We ran HISS on an In-for-Ga substitution (8-fold site) in Ga2LaSr [P-1, No. 2] (1 out of 16) and found that its density of states N(E) averaged over approximately E_F ± 0.4 eV is 0.518 states/eV per atom.